Computed values

At the hybrid DFT (HSE06) level, Cs2Na2HfTe4 (C222) shows a volume of 45 Å³/atom.